the gas-phase dissociation Pb(OH)4⁺ → Pb(OH)3⁺ + OH
functional: ωB97M-V//ωB97X-D3(BJ)
remark: not checked against measurements
dissociation energy at 0 K: 0.89 eV

gas-phase reaction H₂SO₄⁻ (weakly bound complex) → HOSO₃⁻ + H, parent molecule: sulfuric acid
functional: ωB97M-V//ωB97X-D3(BJ)
remark: not checked against measurements
dissociation energy at 0 K: 1.71 eV

gas-phase dissociation MoCl5(NHtBu)⁻ (in loosely held pieces) → MoCl4(NHtBu)⁻ + Cl
functional: ωB97M-V//ωB97X-D3(BJ)
remark: not checked against measurements; far from the other functionals
dissociation energy at 0 K: 2.46 eV

gas-phase dissociation Mo(PMe3)2⁺ → Mo(PMe3)⁺ + PMe3
functional: ωB97M-V//ωB97X-D3(BJ)
remark: not checked against measurements
dissociation energy at 0 K: 1.92 eV

the gas-phase dissociation SiCl2(NHtBu)⁺ → SiCl2 + NHtBu⁺ (rearranged)
functional: ωB97M-V//ωB97X-D3(BJ)
remark: not checked against measurements
dissociation energy at 0 K: 0.79 eV

gas-phase dissociation WO(OMe)2⁻ → WO(OMe)⁻ + OCH3
functional: ωB97M-V//ωB97X-D3(BJ)
remark: not checked against measurements; a ground state's spin is unsure
dissociation energy at 0 K: 3.89 eV

the gas-phase dissociation MoCpH(CO)2⁻ → MoH(CO)2⁻ + Cp
functional: ωB97M-V//ωB97X-D3(BJ)
remark: not checked against measurements; a ground state's spin is unsure
dissociation energy at 0 K: 4.60 eV

the gas-phase dissociation CoCl2(NH2)⁻ → CoCl2⁻ + NH2
functional: ωB97M-V//ωB97X-D3(BJ)
remark: not checked against measurements
dissociation energy at 0 K: 2.33 eV

the gas-phase dissociation nHexNH2⁺ → CH3CH2CH2CH2CH2⁺ (rearranged) + CH2NH2, parent molecule: hexylamine
functional: ωB97M-V//ωB97X-D3(BJ)
remark: not checked against measurements
dissociation energy at 0 K: 1.75 eV

gas-phase dissociation Cu(allyl)2⁺ → Cu(allyl)⁺ + allyl
functional: ωB97M-V//ωB97X-D3(BJ)
remark: not checked against measurements
dissociation energy at 0 K: 2.80 eV

breakup of the free negative ion SF₅Br⁻ into SF₄Br and F⁻ fragments
functional: ωB97M-V//ωB97X-D3(BJ)
remark: not checked against measurements; a species has a lower, rearranged form
dissociation energy at 0 K: 3.91 eV

gas-phase dissociation HfH(NMe2)3⁺ → Hf(NMe2)3⁺ + H
functional: ωB97M-V//ωB97X-D3(BJ)
remark: not checked against measurements
dissociation energy at 0 K: 1.46 eV